DFT results

HoNd2K3O6 (No. 12)
functional: r²SCAN shifted to the HSE06 gap
remark: 4f levels left out
direct absorption onset at α = 1 μm⁻¹: 5.35 eV
calculated absorption threshold measured from the band-gap energy: 0.11 eV
direct absorption onset at α = 10 μm⁻¹: 5.58 eV
optical absorption coefficient for vertical transitions at a wavelength of 589 nm: 0.00 per μm
limiting efficiency of a 0.5-micrometre-thick solar cell based on the direct absorption spectrum: 0.0 %

MnCuLiCl4 (No. 74)
functional: r²SCAN+U shifted to the HSE06 gap
direct absorption onset at α = 1 μm⁻¹: 3.98 eV
calculated absorption threshold measured from the band-gap energy: 0.18 eV
direct absorption onset at α = 10 μm⁻¹: 4.62 eV
optical absorption coefficient for vertical transitions at a wavelength of 589 nm: 0.00 per μm
limiting efficiency of a 0.5-micrometre-thick solar cell based on the direct absorption spectrum: 0.0 %

magnesium cobalt pyrophosphate (No. 2)
functional: r²SCAN+U shifted to the HSE06 gap
direct absorption onset at α = 1 μm⁻¹: 4.88 eV
calculated absorption threshold measured from the band-gap energy: 0.03 eV
direct absorption onset at α = 10 μm⁻¹: 7.09 eV
optical absorption coefficient for vertical transitions at a wavelength of 589 nm: 0.00 per μm
limiting efficiency of a 0.5-micrometre-thick solar cell based on the direct absorption spectrum: 0.0 %

C10H12F2O2S (No. 4)
functional: r²SCAN+rVV10 shifted to the HSE06 gap
direct absorption onset at α = 1 μm⁻¹: 4.89 eV
calculated absorption threshold measured from the band-gap energy: 0.31 eV
direct absorption onset at α = 10 μm⁻¹: 5.07 eV
optical absorption coefficient for vertical transitions at a wavelength of 589 nm: 0.00 per μm
limiting efficiency of a 0.5-micrometre-thick solar cell based on the direct absorption spectrum: 0.0 %

C8H7N3 (P21/c)
functional: r²SCAN+rVV10 shifted to the HSE06 gap
direct absorption onset at α = 1 μm⁻¹: 4.41 eV
calculated absorption threshold measured from the band-gap energy: 0.00 eV
direct absorption onset at α = 10 μm⁻¹: 4.60 eV
optical absorption coefficient for vertical transitions at a wavelength of 589 nm: 0.00 per μm
limiting efficiency of a 0.5-micrometre-thick solar cell based on the direct absorption spectrum: 0.0 %

rubidium hexafluorotantalate (No. 148)
functional: r²SCAN shifted to the HSE06 gap
direct absorption onset at α = 1 μm⁻¹: 8.71 eV
calculated absorption threshold measured from the band-gap energy: 0.07 eV
direct absorption onset at α = 10 μm⁻¹: 8.78 eV
optical absorption coefficient for vertical transitions at a wavelength of 589 nm: 0.00 per μm
limiting efficiency of a 0.5-micrometre-thick solar cell based on the direct absorption spectrum: 0.0 %

SrBaOSe (No. 29)
functional: r²SCAN+rVV10 shifted to the HSE06 gap
direct absorption onset at α = 1 μm⁻¹: 3.46 eV
calculated absorption threshold measured from the band-gap energy: 0.28 eV
direct absorption onset at α = 10 μm⁻¹: 4.01 eV
optical absorption coefficient for vertical transitions at a wavelength of 589 nm: 0.00 per μm
limiting efficiency of a 0.5-micrometre-thick solar cell based on the direct absorption spectrum: 1.9 %

EuP6N12H4 (Fmm2)
functional: r²SCAN shifted to the HSE06 gap
direct absorption onset at α = 1 μm⁻¹: 3.32 eV
calculated absorption threshold measured from the band-gap energy: 0.33 eV
direct absorption onset at α = 10 μm⁻¹: 7.72 eV
optical absorption coefficient for vertical transitions at a wavelength of 589 nm: 0.00 per μm
limiting efficiency of a 0.5-micrometre-thick solar cell based on the direct absorption spectrum: 2.2 %

AlY3O6 (No. 148)
functional: r²SCAN shifted to the HSE06 gap
direct absorption onset at α = 1 μm⁻¹: 6.64 eV
calculated absorption threshold measured from the band-gap energy: 0.27 eV
direct absorption onset at α = 10 μm⁻¹: 6.78 eV
optical absorption coefficient for vertical transitions at a wavelength of 589 nm: 0.00 per μm
limiting efficiency of a 0.5-micrometre-thick solar cell based on the direct absorption spectrum: 0.0 %

Sr3Cu2O4F2 (I4/mmm)
functional: r²SCAN shifted to the HSE06 gap
direct absorption onset at α = 1 μm⁻¹: 3.53 eV
calculated absorption threshold measured from the band-gap energy: 0.96 eV
direct absorption onset at α = 10 μm⁻¹: 3.53 eV
optical absorption coefficient for vertical transitions at a wavelength of 589 nm: 0.00 per μm
limiting efficiency of a 0.5-micrometre-thick solar cell based on the direct absorption spectrum: 0.8 %

BaCa(CO3)2 (P21/m)
functional: r²SCAN shifted to the HSE06 gap
direct absorption onset at α = 1 μm⁻¹: 7.45 eV
calculated absorption threshold measured from the band-gap energy: 0.73 eV
direct absorption onset at α = 10 μm⁻¹: 8.20 eV
optical absorption coefficient for vertical transitions at a wavelength of 589 nm: 0.00 per μm
limiting efficiency of a 0.5-micrometre-thick solar cell based on the direct absorption spectrum: 0.0 %

Ca2H2(CN2) (No. 164)
functional: r²SCAN shifted to the HSE06 gap
direct absorption onset at α = 1 μm⁻¹: 5.06 eV
calculated absorption threshold measured from the band-gap energy: 1.03 eV
direct absorption onset at α = 10 μm⁻¹: 5.11 eV
optical absorption coefficient for vertical transitions at a wavelength of 589 nm: 0.00 per μm
limiting efficiency of a 0.5-micrometre-thick solar cell based on the direct absorption spectrum: 0.0 %